We ran PBEsol on HSE06 bands + SOC on the lithium yttrium phosphide Li3YP2 (P-3m1) and found that its one-third of the trace of the electron mobility tensor at 300 K is 157.3 cm² V⁻¹ s⁻¹, its electron mobility (⊥ c, 300 K) is 172.8 cm² V⁻¹ s⁻¹, its electron mobility along the c axis at 300 K is 126.2 cm² V⁻¹ s⁻¹, its μp at 300 K (isotropic average) is 134.0 cm² V⁻¹ s⁻¹, its basal-plane hole mobility at 300 K is 67.62 cm² V⁻¹ s⁻¹ and its μh along c at 300 K is 266.8 cm² V⁻¹ s⁻¹.